Calculated properties

TaN in P-62m, dilute Si impurity; r2SCAN meta-GGA (remark: it replaces Ta); solute misfit volume: -2.9 Å³ per solute atom